Calculated properties

Task: estimate the r2SCAN with HSE06 band edges result for a magnesium-site vacancy (VMg) in MgBeSn2P4 (I-4) (remark: further charges may be stable).
Answer: unpaired-electron count n_unp at a net charge of +2 0.00, unpaired-electron count n_unp at a net charge of +1 1, unpaired-electron count n_unp at a net charge of 0 0.00 and unpaired-electron count n_unp at a net charge of -2 0.00

Task: estimate the DFT (r2SCAN) result for the (301) surface of rutile CrO2 (P42/mnm) (ending in O over Cr).
Answer: work function 6.68 eV

Task: estimate the r2SCAN+rVV10 result for ScP2Se6 (R3).
Answer: magnetisation μ_0M 0.050 T and P(E_F) -79 %

Task: estimate the hybrid DFT (HSE06) result for the aluminum-fluorine pair (AlHf–FO) in HfO2 (Pca2_1).
Answer: pairing energy for (Al_Hf-F_O)⁺ from Al_Hf⁰ + F_O⁺ (isolated defects minus complex) 0.23 eV, pairing energy for (Al_Hf-F_O)⁰ from Al_Hf⁻ + F_O⁺ (isolated defects minus complex) 0.59 eV and pairing energy for (Al_Hf-F_O)²⁻ from Al_Hf⁻ + F_O⁻ (isolated defects minus complex) 0.47 eV

Q: What does r2SCAN with HSE06 band edges give for barium-site potassium (KBa) in Ba2AlNbO6 (Fm-3m) (optimal growth conditions for forming the defect)?
A: The charge-state +1 formation energy (E_F at the VB maximum) is 1.98 eV and the charge-state 0 formation energy (E_F at the VB maximum) is 2.04 eV.

Q: What does DD-RSH-CAM give for fluorine-site oxygen (OF) in β-YF3 (4c position, (x, y, z) = (0.48, 0.25, 0.91))?
A: The emission bandwidth at 300 K for hole capture by a center of charge -1 is 0.89 eV.

Task: estimate the DFT (r2SCAN) result for Li2Sn5 (100) (P4/mbm) (half a plane of Sn termination above Sn and Li).
Answer: outward shift δz of outer Sn atoms with respect to mid-slab -0.07 Å

Q: What does DFT (r2SCAN) give for Zr3Zn3C (110) (Fd-3m) (half a plane of ZnC termination above 2 Zr)?
A: The work function is 3.43 eV.

Task: estimate the hybrid DFT (HSE06) result for a random mixed crystal of LuV0.625Ni0.375O3 (Pnma).
Answer: calculated bandgap energy 1.48 eV

Task: estimate the r2SCAN+rVV10 with HSE06 band edges result for Al vacancy in Sr3AlP3 (Cmce) (remark: further charges may be stable).
Answer: transition level (+/3+) above E_v 0.62 eV, transition level (+/3+) below E_c 1.18 eV, transition level (2-/+) above E_v 0.73 eV, transition level (2-/+) below E_c 1.06 eV, triple acceptor level (3-/2-) above E_v 0.92 eV and triple acceptor level (3-/2-) below E_c 0.88 eV

Task: estimate the DFT (r2SCAN) result for a neutral N vacancy in Ta4N5 (I4/m) (site 8h at 0.19 0.59 0, N-rich).
Answer: unrelaxed defect formation energy 3.01 eV and ΔM_tot 0.0 μ_B

Q: What does DFT (r2SCAN) give for Pd13B2 (131) (P-1) (Pd13B2 termination above Pd13B2)?
A: The surface energy is 1.65 J/m^2.